formula	case	method	ionization potential [eV]
CaAl2Te4	(100) film, thickness ≈ 12 Å, indices referred to the ordered cell, Se substituted for the outermost Te	DFT (PBEsol)	5.67